First-principles data

According to PET-OMat-S (machine-learned potential), Ti5Mo4Ni [P4/mmm, no. 123] has a bulk modulus of 162 GPa.
At the PET-OMat-S (machine-learned potential) level, Li3AsSSe3 [Cm, no. 8] shows a bulk modulus of 26 GPa.